ScAuO₂ (space group P6₃/mmc, no. 194)
functional: r2SCAN
formation enthalpy: -2.4 eV atom⁻¹